{"compound": "V_C near the 4H-SiC/SiO2 interface, SiO2 on both polar faces", "system": "5.8 Å into the 4H-SiC from interface 2, the C face, (000-1), of 4H-SiC against SiO2, at a site bonded to 4 Si", "method": "HSE", "remark": "one site in one model; this method missed its lab check", "transition level above valence band of 4H-SiC (+2/+1) [eV]": 1.58, "transition level below conduction band of 4H-SiC (+2/+1) [eV]": 1.55, "transition level above valence band of amorphous SiO2 (+2/+1) [eV]": 4.02, "transition level below conduction band of amorphous SiO2 (+2/+1) [eV]": 3.45, "transition level above valence band of 4H-SiC (+1/0) [eV]": 1.68, "transition level below conduction band of 4H-SiC (+1/0) [eV]": 1.46}